Computed values

1. titanium vanadium nitride (Ti4VN4) in I4/m: r²SCAN energy of formation -1.72 eV/atom
2. zinc tungsten nitride (ZnWN2) in P63/mmc: r²SCAN energy of formation -0.41 eV/atom
3. neptunium telluride (NpTe3) in Cmcm: r2SCAN+rVV10 energy of formation -0.96 eV/atom
4. In2TeS in P3m1: rev-vdW-DF2 energy of formation -0.30 eV/atom
5. Cs2Sr3Cl8 in C2/m: r2SCAN+rVV10 energy of formation -2.69 eV/atom
6. copper gallium aluminum sulfide (Cu2GaAlS4) in I-4: HSE06+D3 energy of formation -0.85 eV/atom
7. CuIn12V3O28 in Imm2: r²SCAN energy of formation -1.81 eV/atom
8. zinc beryllium selenide (Zn3BeSe4) in P-43m: r2SCAN+rVV10 energy of formation -0.84 eV/atom
9. Ca2NiGe2 in C2/m: r²SCAN energy of formation -0.64 eV/atom
10. zirconium copper oxide (Zr3Cu3O) in Fd-3m: r²SCAN energy of formation -0.92 eV/atom
11. Heusler AlCrFe2: r²SCAN energy of formation 0.01 eV/atom
12. Rb2MnV2O7 in P42/mnm: r2SCAN+U energy of formation -2.39 eV/atom